Calculated properties

As2AuBaLiMg in C2/m
functional: DFT-PBE
energy of formation: -0.79 eV per atom

Au4ClRb5S8 in Pmmm
functional: DFT (r2SCAN)
shear modulus: 11 GPa
Young's modulus: 29 GPa

BaF4Pd in Cmc2_1
functional: r2SCAN+rVV10
net moment: 0.00 μB per atom

F2HfO3Te in P-1
functional: r2SCAN+rVV10
energy of formation: -2.74 eV per atom

Br2NiSe6 in P-1
functional: DD-r2SCANH with spin-orbit coupling
calculated band gap: 1.72 eV

CmPdAl in P-62m
functional: DFT (r2SCAN)
largest atomic moment: 6.88 μB
magnetisation: 0.00 T
size of the spin polarisation at Fermi level: 0.0 %
lead of parallel spins over the best other order: -23 meV per magnetic atom

Cs3S8Sc4 in R-3m
functional: DFT (r2SCAN)
share of S p in the states at the Fermi level: 94 %

Cr4F12Rb3 in R-3m
functional: r2SCAN+U fit to orders
magnon bandwidth by the fit to orders: 74 meV
Curie-Weiss temperature by the fit to orders: 150 K
spin-wave stiffness by the fit to orders: 54 meV Å²

Fe5O6F2 in Imm2
functional: DFT (r2SCAN)
energy of formation: -1.76 eV per atom

NaNbS2 in P63/mmc
functional: hybrid DFT (HSE06)
calculated least direct gap: 1.75 eV

FeHO4V in Cc
functional: r2SCAN+U
density: 4.50 g/cm³
energy above competing phases: 40 meV/atom

CuRhSe4 in P2_1/c
functional: DFT (r2SCAN)
volume: 18.8 Å³ per atom